Calculated properties

r2SCAN+rVV10 predicts that Pd3VTe4 (P-43m) has an ε<sub>2</sub>^inter(3 eV) of 8.9 and an ε<sub>2</sub>^inter(5 eV) of 4.1.